Within HSE06@PBE, the (010) surface of NaNO2 in Imm2 (11.0 Å film) is found to have an ionisation energy of 7.57 eV.
The (100) surface of Ba4Sr in I4/m (5.4 Å film) was studied in DFT (PBEsol), where its density of states N(E) averaged over approximately EF ± 0.2 eV equals 1.883 states/eV per atom.
TiVO4 in Pc was studied in HSE06 hybrid DFT, where its maximum local spin moment equals 0.778 μB.
L12 Ni3Pd was studied in r2SCAN meta-GGA, where its density of states N(E) averaged over approximately EF ± 0.2 eV equals 1.315 states/eV per atom, its average vF equals 2.843 10⁵ m/s, its spin polarisation near the Fermi level equals -77.39 % and its maximum local spin moment equals 0.863 μB.
Within DFT (PBE), a H_i[0] center in rutile-type vanadium difluoride (periodic cell with 24 atoms) is found to have a total magnetic moment per cell of 23 μB and a maximum local spin moment of 2.687 μB.
A sheet of Pt2SSeTe2 in P3m1 (1 layer) was studied in PBE+D3(BJ) (remark: doubtful), where its electron work function equals 4.79 eV.
A two-dimensional crystal of magnesium thioaluminate in R-3m (2-layer stack) was studied in DFT-LDA, where its conduction band minimum below the vacuum level equals 3.62 eV.
A Li_i[0] center in CdZn3O4 in P3m1 (32-atom host supercell, chemical potentials taken from the elemental phases) was studied in MACE-MPA-0+D3(BJ) (machine-learned potential), where its E_form equals -1.13 eV.
Within r2SCAN meta-GGA, a neutral Si vacancy in HfSiC2 in R3m (28-atom cell) is found to have a total magnetic moment per cell of 2 μB and a maximum local spin moment of 0.309 μB.
Within r2SCAN meta-GGA, a B_Ge center in rutile germanium(IV) oxide (sublattice concentration 1/8) is found to have a total magnetic moment per cell of 0.969 μB and a maximum local spin moment of 0.226 μB.
Zr2TiNb3 in P-6m2 was studied in r2SCAN meta-GGA, where its mass per unit volume equals 7.259 g/cm³, its mean nearest-neighbour distance equals 2.794 Å, its unit-cell parameter a equals 4.893 Å, its lattice constant c equals 5.615 Å, its mean separation ⟨d⟩ between titanium and its 11 closest neighbors equals 2.997 Å and its mean separation ⟨d⟩ between niobium and its 11 closest neighbors equals 3.062 Å.
An Ag_Cd center in Be3CdO4 in Pm (sublattice concentration 1/4) was studied in MACE-MPA-0+D3(BJ) (machine-learned potential), where its substitution energy E_sub equals 1.85 eV.
Within DFT (PBEsol), tantalum(III) nitride in P63/mmc is found to have a computed band gap of 0.00 eV. Experimentally, TaN (ε, hexagonal B35) has a band gap of 0 eV (a metal, no gap).
Within DFT-LDA, a V_Se[0] center (next to 2 Sn and 1 Ti) in a sheet of ZrTiSnSe6 (periodic cell with 27 atoms) is found to have an electron work function of 5.51 eV.
Within optB88-vdW, Ga substituting for Si (site 3 of 4) in HfTiSi4 in Amm2 (25% Ga) is found to have a density of states N(E) averaged over approximately EF ± 0.4 eV of 0.311 states/eV per atom.
Within DFT-LDA, nickel hexathiohypodiphosphate in C2/m is found to have a computed energy separation between the highest filled and lowest empty states of 0.200 eV.
CdHgZnTe3(100) surface in Imm2 (4.5 Å thick film) was studied in DFT (PBEsol), where its conduction band minimum below the vacuum level equals 3.58 eV.
A Zr_Nb center (site 2 of 2) in LaYNb2O8 in C2 (doped with 10% zirconium) was studied in r2SCAN meta-GGA, where its total magnetic moment per cell equals 1 μB and its maximum local spin moment equals 0.243 μB.
GeSi3C6 in Cm was studied in DFT (PBE), where its density of states N(E) averaged over approximately EF ± 0.4 eV equals 0.170 states/eV per atom.
Within DFT (PBEsol), a Cu_Pb center (next to 5 S and 1 Te) in Pb7S5Te2 in P-1 (sublattice concentration 1/14) is found to have a unit-cell parameter a of 4.244 Å, a b of 7.398 Å, a lattice constant c of 12.66 Å, a ⟨d⟩ from the doped site to its 6 NNs of 2.773 Å and a ΔV/V (per-atom volumes) of -2.296 %.
GeSi3O8 in C2 was studied in optB88-vdW, where its computed largest energy gap near the Fermi level equals 5.052 eV and its computed energy separation between the highest filled and lowest empty states equals 5.052 eV.
Within PBE+D3(BJ), a Se_I[0] center (site 3 of 4) in Sb4SSe3I4 in Pm (periodic cell with 24 atoms) is found to have a total magnetic moment per cell of 0.974 μB and a maximum local spin moment of 0.173 μB.
CaPd2Si2(100) surface in I4/mmm (4.2 Å thick film) was studied in DFT (PBEsol), where its surface energy γ equals 1.33 J/m^2.
L10 CoPd was studied in DFT (PBEsol), where its total magnetic moment per atom equals 1.10 μB per atom. When CoPd (phase not stated) is measured, the saturation moment per atom is 1.16 μB.